Calculated properties

bare Ru(0001), reaction HfCpCl3 → C5H4Cl3Hf* + H* (by C-H scission; HfCpCl3 = trichloro(cyclopentadienyl)hafnium) at a full inhibitor layer of acetylacetone (enol) (bound by Hacac → C5H7O2* + ½ H2; 2.5 per nm²), 1.57 nm² cell, gas at 10 Pa
functional: transition-state theory on r2SCAN+rVV10
remark: not checked against measurements; assumes that the H is carried off; the inhibitors move aside, over an unknown barrier; with estimated vibrations
log10 of the net turnover frequency in s⁻¹ at 150 °C, neglecting competing reactions: 3.2
log10 of the net turnover frequency in s⁻¹ at 250 °C, neglecting competing reactions: 2.2
log10 of the net turnover frequency in s⁻¹ at 350 °C, neglecting competing reactions: 1.6

Si(100)-(2×1) with one OH and one H coadsorbed on each dimer in a non-alternating arrangement along the row, C atom (in CH3; bonded to 3 H, and to Si of the surface) of reacted AlMe3 (split into C2H7AlO (with OH from the slab, on O) and CH3 (on Si)), coverage 0.85 per nm²
functional: PBEsol ΔSCF on r2SCAN+rVV10 geometries
remark: not checked against measurements; other products may be lower
C 1s BE shift from the vapor-phase AlMe3 value for C with bonds to 3 H and Al: -1.18 eV

InGaZnO₄ (indium gallium zinc oxide) (space group P2/m, monoclinic), missing Zn atom (v_{Zn}), with its cations ordered, net spin 1 μB at charge -1 and 0 μB at charge -2
functional: HISS
remark: one charge is never the lowest (negative U); such barriers missed their lab check, and real ones can be far lower
classical thermal barrier for electron capture from the 1D configuration-coordinate model, starting charge state -1: 0.20 eV
Marcus barrier for electron capture in charge state -1: 0.25 eV
Marcus barrier for valence-band hole capture by the -2 charge state: 0.03 eV

bare copper(111), reaction Ru(EtCp)2 → C14H17Ru* + H* (by C-H scission; Ru(EtCp)2 = bis(ethylcyclopentadienyl)ruthenium) at a full inhibitor layer of acetic acid (bound by AcOH → C2H3O2* + ½ H2; 6.7 per nm²), less one molecule per cell,, 1.48 nm² cell, gas at 10 Pa
functional: transition-state theory on optB88-vdW//r2SCAN+rVV10
remark: not checked against measurements; an unconfirmed saddle; assumes that the H is carried off; the inhibitors move aside, over an unknown barrier; with estimated vibrations
log10 of the net turnover frequency in s⁻¹ at 150 °C, neglecting competing reactions: -11.6
log10 of the net turnover frequency in s⁻¹ at 250 °C, neglecting competing reactions: -9.5
log10 of the net turnover frequency in s⁻¹ at 350 °C, neglecting competing reactions: -8.0

Al2Lu (space group Fd-3m), randomly placed Lu atoms on Al sites, 5.9 per 100 lattice sites, or 9% of the Al sites, atoms at rest, averaged over directions
functional: LDA + Kubo-Greenwood on PBEsol geometries
remark: not checked against measurements
ρ_0: 127 micro-ohm cm
specific residual resistivity of the defects ρ_0/c: 22 μΩ cm per % of sites

elementary step SiF₂I₂* → SiF₂I* + I* on the Si-terminated (011) surface of IrSi (axes b < a < c)
functional: harmonic transition-state theory on optB88-vdW//rev-vdW-DF2
remark: the same calculation in rev-vdW-DF2 missed its lab check on barriers
log10 of the rate constant of the forward reaction in s⁻¹ at 200 °C: 11.2
log10 of the rate constant of the forward reaction in s⁻¹ at 300 °C: 11.5
log10 of the rate constant of the forward reaction in s⁻¹ at 400 °C: 11.8
log10 of the reverse reaction rate per site in s⁻¹ at unit coverages and 300 °C: -3.8
log₁₀ of the surface reaction probability per collision from the gas phase at 300 °C: -0.1

dissociation of adsorbed N₂H₄ into 2 adsorbed NH₂ on Mo(321)
functional: rev-vdW-DF2
remark: not checked against measurements
reaction energy at infinite separation of the adsorbed species: -3.47 eV

gas-phase reaction IrCl(cod) → IrCl + cod, cod: 1,5-cyclooctadiene
functional: ωB97M-V//PBE0-D3(BJ)
remark: not checked against measurements; unsure, as CCSD(T) disagrees; spin-orbit coupling is treated only roughly
DH_298 (bond dissociation enthalpy): 396.5 kJ/mol
Gibbs free energy of reaction at 298 K and 1 bar: 340 kJ/mol
Gibbs free energy of reaction at 500 K and 1 bar: 300 kJ/mol
Gibbs free energy of reaction at 700 K and 1 bar: 262 kJ/mol